DFT results

Crystal  System  Functional  Remark  ΔG‡ at 25 °C (maximum rise in G from the reactants or any prior minimum) [kJ mol⁻¹]  log10 of the pseudo-first-order Eyring rate constant per bond in s⁻¹ at 25 °C and 1 mol/L etchant
HF₂⁻-induced Si–H bond rupture in SiH₂(SiH₃)-H (a molecular model of silicon) in aqueous media  3 additional explicit H₂O, etchant at 1 mol L⁻¹, associative reaction path  LC-ωPBE-D3(BJ)/SMD//B3LYP-D4  this method missed its lab check  77.8  -0.8